Calculated properties

B3LYP-D4/C-PCM with no outer waters predicts that the aqueous species Mn(H2PO4)(H2O)5²⁺ (octahedral, quintet, ligand bound by 1 phosphoryl O, protonated at phosphoryl O ×2; ligand, in any protonation state: phosphate) has a highest harmonic wavenumber of 3820 cm-1. B3LYP-D4/C-PCM with no outer waters predicts that [Ti(C6H13NO3)(OH)2] (solvent: water) (distorted octahedral, singlet, ligand bound by 2 alcohol O, 1 alcohol OH and 1 amine N, protonated at coordinated alcohol O; ligand, in any protonation state: triethanolamine) has a highest harmonic wavenumber of 3806 cm-1. B3LYP-D4/C-PCM with no outer waters gives [Cu(HO2)(H2O2)(O2)(H2O)] (solvent: water) (square planar, triplet, ligand bound by 2 O and 1 OH, protonated at O ×2 and coordinated O; ligand, in any protonation state: peroxide) (remark: a ligand is largely a radical, so the oxidation state is only formal) a highest harmonic wavenumber of 3784 cm-1. B3LYP-D4/C-PCM with no outer waters gives [Fe(C4H14N3)(OH)(H2O)3]³⁺ in aqueous solution (octahedral, sextet, ligand bound by 2 amine N, protonated at amine N; ligand, in any protonation state: diethylenetriamine) a highest harmonic wavenumber of 3808 cm-1.